A neutral lanthanum monovacancy (V_La) in CuPt₄La₂Si₃ (C222, No. 21) (cell size N_atoms = 40) was studied in PBEsol, where its near-Fermi-level density of states (DOS, window half-width ≈ 0.4 eV) equals 0.565 states/eV per atom.

Substitutional nickel on the iridium site (Ni_Ir) (next to 3 Al and 6 Th) in AlIrTh (P31m, No. 157) (1 out of 9) was studied in mBEEF, where its near-Fermi-level density of states (DOS, window half-width ≈ 0.4 eV) equals 0.622 states/eV per atom.

Within BEEF-vdW, Sb substituting for Te (next to 5 Mn) in Mn3AlTe6 (P1) (1 in 18) is found to have a near-Fermi-level density of states (DOS, window half-width ≈ 0.4 eV) of 0.521 states/eV per atom, a spin polarization ratio near the Fermi energy of -5.48 %, a total magnetization of the cell of 28.63 μB and a maximum atom-resolved spin moment of 3.479 μB.

Within r2SCAN, substitutional phosphorus on the carbon site (P_C) (site 1 of 3) in SnSi₅C₃Ge₃ (Pmm2, No. 25) (1 out of 12) is found to have a near-Fermi-level density of states (DOS, window half-width ≈ 0.4 eV) of 0.096 states/eV per atom.

Substitutional molybdenum on the manganese site (Mo_Mn) (site 1 of 2) in Rh₂Mn₃Se₈ (C2/m, No. 12) (1 out of 6) was studied in TM (remark: not the ground state), where its near-Fermi-level density of states (DOS, window half-width ≈ 0.4 eV) equals 0.434 states/eV per atom, its spin polarization ratio near the Fermi energy equals 6.36 %, its total magnetization of the cell equals 20.39 μB and its maximum atom-resolved spin moment equals 4.243 μB.

Substitutional oxygen on the boron site (O_B) (7-fold site) in FeB₄ (P6₃/mmc, No. 194) (1 out of 32) was studied in PBEsol, where its near-Fermi-level density of states (DOS, window half-width ≈ 0.4 eV) equals 0.373 states/eV per atom and its spin polarization ratio near the Fermi energy equals -5.41 %.

Substitutional hafnium on the tungsten site (Hf_W) in W₂B (I4/mcm, No. 140) (1 out of 16) was studied in PBEsol, where its near-Fermi-level density of states (DOS, window half-width ≈ 0.4 eV) equals 0.511 states/eV per atom.

Substitutional zirconium on the silver site (Zr_Ag) in L1₂-ordered AgPt₃ (1 out of 8) was studied in HISS, where its near-Fermi-level density of states (DOS, window half-width ≈ 0.4 eV) equals 0.600 states/eV per atom.